Calculated properties

When As substituting for Te (site 2 of 2) in BaSrTe2 in R3m (1 in 14) is calculated with r2SCAN+D4, the total magnetic moment per cell is 1 μB and the maximum site-projected spin moment is 0.608 μB. We ran PET-OMat-S (machine-learned potential) on FeRu3P4 in C2 and found that its formation energy from the elements is -0.32 eV per atom. When the (10-10) surface of Ti2Ge in P-62m (6.0 Å film) is calculated with HSE, the calculated Eg is 0.00 eV. When Bi replacing S (Bi_{S}) (next to 1 Cd and 3 Mg) in Mg3Cd4S4Se3 in P1 (on 1 of 8 sublattice sites) is calculated with GGA-PBEsol, the total magnetic moment per cell is 0.998 μB and the maximum site-projected spin moment is 0.306 μB. We ran r²SCAN on Sr substituting for La in BaLa2ZnS5 in I4/mcm (1 in 8) and found that its unit-cell edge length a is 8.010 Å, its unit-cell parameter c is 13.69 Å, its ⟨dNN⟩ (dopant site, 8-fold coordination) is 3.076 Å and its volume change per atom is 0.166 %. When ordered Ga0.2Al0.8P0.8Sb0.2 in C2 is calculated with r²SCAN, the volume is 22.0 Å³/atom. When BaGaAl (100) in P4/nmm (8.9 Å thick film) is calculated with rSCAN, the workfunction is 2.82 eV. We ran r²SCAN on Zn7Al in Fm-3m and found that its N(E) within ~0.4 eV of EF is 0.294 states/eV per atom. When a 2D form of ordered InGaSe2.5Te0.5 in Cm (2-layer slab) is calculated with r2SCAN+D4, the cleavage energy is 0.27 J/m². When TiNb2Ru3 in P-3m1 is calculated with HSEsol, the N(E) within ~0.2 eV of EF is 0.880 states/eV per atom. When Zn replacing Al (Zn_{Al}) in ZrPt3Al2 in P63/mmc (on 1 of 12 sublattice sites) is calculated with r²SCAN, the substitutional energy is 0.90 eV. We ran r2SCAN+SOC on Ta4Rh5 (100) in I4/mmm (4.2 Å thick film) and found that its workfunction is 4.46 eV. When the neutral Ti vacancy (V_{Ti}) (site 1 of 3) in Ti5ZnAl4 in P4/mmm (relative to the pure elements, supercell of 40 atoms) is calculated with GGA-PBEsol, the formation enthalpy is 1.90 eV. We ran HSE on Rh2InSn in I4/mmm and found that its calculated Eg is 0.00 eV. We ran HSE on HfCoGe2 in P4/nmm and found that its calculated Eg is 0.00 eV. We ran MACE-MPA-0 (machine-learned potential) on the neutral Ta vacancy (V_{Ta}) in ordered Ta0.5Nb0.5FeB in Amm2 (relative to the pure elements, supercell of 30 atoms) and found that its formation enthalpy is 3.78 eV. We ran GGA-PBEsol on RuPdGa2 in Fm-3m and found that its elastic modulus C44 is 80.18 GPa, its polycrystalline Poisson's ratio ν (Hill average) is 0.363, its longitudinal acoustic velocity (polycrystalline average) is 5.115 km s⁻¹, its speed of sound (shear waves, polycrystal) is 2.371 km s⁻¹ and its θD from elastic constants is 331.9 K. When Cd6S5Se in Pmmm is calculated with HSE, the calculated largest spacing between adjacent energy levels near the Fermi level is 0.899 eV and the calculated electronic gap between occupied and empty levels is 0.899 eV. We ran r²SCAN on the neutral Ta vacancy (V_{Ta}) in TaTi3C4 in Pm-3m (32-site supercell) and found that its average outward movement of the atoms coordinating the defect site is 0.051 Å and its maximum atomic displacement in the host lattice is 0.051 Å. When PtCu2Ni4 in P-1 is calculated with HSE, the calculated Eg is 0.00 eV. When the neutral N vacancy (V_{N}) (site 2 of 4) in ordered YSc0.75In0.25N2 in P2/m (relative to the pure elements, supercell of 32 atoms) is calculated with r2SCAN+D3(BJ), the formation enthalpy is 4.26 eV. We ran HSE on FePt5 (10-10) in P-62m (8.2 Å thick film) (remark: doubtful: it includes the strain energy of another functional's geometry) and found that its surface energy γ is 2.09 J/m². We ran r²SCAN on Fr5AuBr4 (100) in I4/mmm (7.8 Å thick film) and found that its CBM depth below vacuum is 1.85 eV. We ran GGA-PBEsol on ordered Hf0.5Zr0.5NbN2 in C2/m and found that its formation energy from the elements is -1.56 eV per atom.